Crystal	Case	Theory	Remark	Result
Sn at the coincidence interface of Mo(110) with Ru(0001)	one solute atom per 1.05 nm², matched at 15:16 surface cells, rotated by 24.7°, Ru strained by 3% and 0.9%	RPBE	the same calculation in r2SCAN missed its lab check; an idealized interface, with no sites tried inside the Ru	Rice-Wang embrittlement energy per solute atom, signed negative for embrittlers and positive for cohesion enhancers, solute ending up on the Ru fracture surface -1.46 eV
P at the coincidence interface of Rh(111) with Ti(0001)	one solute atom per 1.00 nm², matched at 16:13 surface cells, rotated by 13.9°, Ti strained by 1.6% and 1.6%	r2SCAN	this method missed its lab check; an idealized interface, with no sites tried inside the Ti; the conductor would break within itself first	Rice-Wang embrittlement energy per solute atom, signed negative for embrittlers and positive for cohesion enhancers, solute ending up on the Ti fracture surface -0.84 eV; segregation-induced change in ideal work of fracture per unit area, solute ending up on the Ti fracture surface -0.13 J/m2